DFT results

- (100)-oriented Pd2InSb surface [No. 51], 10.5 Å film: GGA-PBE mean distance to the nearest neighbour 2.709 Å, distance between the film's outermost nuclei 8.129 Å, shortest distance between two atoms 2.640 Å
- (100)-oriented D0a Cu3Al surface, 4.2 Å film: GGA-PBE mean distance to the nearest neighbour 2.600 Å, distance between the film's outermost nuclei 2.196 Å, shortest distance between two atoms 2.595 Å
- SnGeS2Se2 [No. 6], isolated sheet, 3 layers: PBE+D3(BJ) mean distance to the nearest neighbour 2.526 Å, height between the outermost atoms 14.78 Å, mean spacing of the layers 5.874 Å
- InGa2Sb3Te9, isolated sheet: GGA-PBEsol mean distance to the nearest neighbour 2.887 Å, height between the outermost atoms 7.012 Å, lattice constant a 7.188 Å, mean distance from In to its 6 nearest neighbours 2.984 Å, mean distance from Ga to its 6 nearest neighbours 2.871 Å
- (110)-oriented PbSnS2 surface [No. 26], 5.9 Å film: GGA-PBE mean distance to the nearest neighbour 2.638 Å, distance between the film's outermost nuclei 5.668 Å, shortest distance between two atoms 2.573 Å
- magnesium germanium nitride (MgGeN2) [No. 156], (11-20) facet, 9.6 Å film: GGA-PBEsol mean distance to the nearest neighbour 1.855 Å, distance between the film's outermost nuclei 8.547 Å, shortest distance between two atoms 1.728 Å
- boron phosphide (BP) [No. 194], isolated sheet, 3 layers: rev-vdW-DF2 mean distance to the nearest neighbour 1.853 Å, height between the outermost atoms 7.157 Å, mean spacing of the layers 3.577 Å
- (010)-oriented ordered Sb2S1.5Te1.5 surface [No. 12], 6.1 Å film: DFT-LDA mean distance to the nearest neighbour 2.601 Å, distance between the film's outermost nuclei 4.101 Å, shortest distance between two atoms 2.412 Å
- (100)-oriented Cs2SnBrCl5 surface [No. 107], 14.8 Å film: GGA-PBEsol mean distance to the nearest neighbour 2.717 Å, distance between the film's outermost nuclei 14.48 Å, shortest distance between two atoms 2.428 Å
- (010)-oriented Al2GaAs3 surface [No. 44], 12.2 Å film: r2SCAN meta-GGA mean distance to the nearest neighbour 2.439 Å, distance between the film's outermost nuclei 10.51 Å, shortest distance between two atoms 2.420 Å
- FeMoSi2 [P21], (001) surface, 14.0 Å film: GGA-PBEsol mean distance to the nearest neighbour 2.346 Å, distance between the film's outermost nuclei 12.67 Å, shortest distance between two atoms 2.259 Å
- Nb3WTe6S2, isolated sheet: r2SCAN meta-GGA mean distance to the nearest neighbour 2.588 Å, height between the outermost atoms 3.987 Å, lattice constant a 7.165 Å, lattice constant b 12.40 Å, mean distance from W to its nearest neighbour 2.376 Å, mean distance from Nb to its nearest neighbour 2.437 Å
- cerium monotelluride (CeTe), thin (110)-oriented layer, about 8 Å thick, with Bi for the outermost Ce: DFT-LDA mean distance to the nearest neighbour 3.191 Å, height between the outermost atoms 5.169 Å, distance from a replaced site to the nearest atom of the rest of the film 3.188 Å
- (010)-oriented Li4AlTaO6 surface [No. 38], 15.5 Å film: GGA-PBEsol mean distance to the nearest neighbour 1.863 Å, distance between the film's outermost nuclei 14.20 Å, shortest distance between two atoms 1.727 Å
- (100)-oriented NiAl5 surface [No. 12], 13.3 Å film: GGA-PBE mean distance to the nearest neighbour 2.595 Å, distance between the film's outermost nuclei 11.69 Å, shortest distance between two atoms 2.516 Å
- (010)-oriented PdCuSn2 surface [No. 58], 14.1 Å film: GGA-PBEsol mean distance to the nearest neighbour 2.628 Å, distance between the film's outermost nuclei 12.52 Å, shortest distance between two atoms 2.590 Å
- (0001)-oriented alpha-quartz germania surface [No. 154], 5.7 Å film: GGA-PBEsol mean distance to the nearest neighbour 1.721 Å, distance between the film's outermost nuclei 4.819 Å, shortest distance between two atoms 1.656 Å
- (11-20)-oriented PdAuCuSn2 surface [No. 156], 8.9 Å film: r2SCAN meta-GGA mean distance to the nearest neighbour 2.647 Å, distance between the film's outermost nuclei 7.270 Å, shortest distance between two atoms 2.578 Å
- (010)-oriented KLaAl8 surface [No. 12], 6.6 Å film: GGA-PBE mean distance to the nearest neighbour 2.814 Å, distance between the film's outermost nuclei 5.635 Å, shortest distance between two atoms 2.621 Å
- (11-20)-oriented w-boron nitride surface [No. 186], 6.4 Å film: GGA-PBEsol mean distance to the nearest neighbour 1.491 Å, distance between the film's outermost nuclei 5.011 Å, shortest distance between two atoms 1.413 Å
- (100)-oriented TiW3 surface [No. 12], 13.4 Å film: r2SCAN meta-GGA mean distance to the nearest neighbour 2.688 Å, distance between the film's outermost nuclei 11.15 Å, shortest distance between two atoms 2.643 Å
- (11-20)-oriented Y2Sc2Si3 surface [No. 187], 9.4 Å film: GGA-PBEsol mean distance to the nearest neighbour 2.636 Å, distance between the film's outermost nuclei 7.874 Å, shortest distance between two atoms 2.501 Å
- (11-20)-oriented wurtzite zinc telluride surface [No. 186], 6.5 Å film: GGA-PBE mean distance to the nearest neighbour 2.613 Å, distance between the film's outermost nuclei 4.669 Å, shortest distance between two atoms 2.592 Å
- (101)-oriented anti-ThCr2Si2-type Gd2BiO2 surface, 3.7 Å film: GGA-PBEsol mean distance to the nearest neighbour 2.361 Å, distance between the film's outermost nuclei 2.046 Å, shortest distance between two atoms 2.150 Å
- (100)-oriented ordered Hf0.5Zr0.5O2 surface [No. 59], 7.2 Å film: GGA-PBE mean distance to the nearest neighbour 2.022 Å, distance between the film's outermost nuclei 5.720 Å, shortest distance between two atoms 2.001 Å
- GeSb2Se2Te2 [No. 160], isolated sheet, 1 layer: rVV10 mean distance to the nearest neighbour 2.929 Å, height between the outermost atoms 11.00 Å, lattice constant a 4.181 Å
- Sn4S7Se [Pm], sheet, 1 layer: PBE+D3(BJ) mean distance to the nearest neighbour 2.592 Å, height between the outermost atoms 3.137 Å, lattice constant a 6.376 Å, lattice constant b 7.368 Å
- (11-20)-oriented ordered Cd0.25Zn0.75O surface [No. 156], 5.0 Å film: GGA-PBE mean distance to the nearest neighbour 1.949 Å, distance between the film's outermost nuclei 3.753 Å, shortest distance between two atoms 1.879 Å
- (0001)-oriented Mn3Ga surface [No. 194], 4.0 Å film: DFT-LDA mean distance to the nearest neighbour 2.333 Å, distance between the film's outermost nuclei 2.536 Å, shortest distance between two atoms 2.268 Å
- MoSSe [Cm], sheet, 2 layers: r²SCAN+D3(BJ) mean distance to the nearest neighbour 2.440 Å, height between the outermost atoms 9.802 Å, mean spacing of the layers 6.383 Å
- (001)-oriented rocksalt hafnium nitride surface, 9.0 Å film: r2SCAN meta-GGA mean distance to the nearest neighbour 2.186 Å, distance between the film's outermost nuclei 6.855 Å, shortest distance between two atoms 2.113 Å
- ordered GeS0.5Se0.5 [No. 26], isolated sheet, 1 layer: rev-vdW-DF2 mean distance to the nearest neighbour 2.468 Å, height between the outermost atoms 2.504 Å, lattice constant a 3.831 Å, lattice constant b 4.283 Å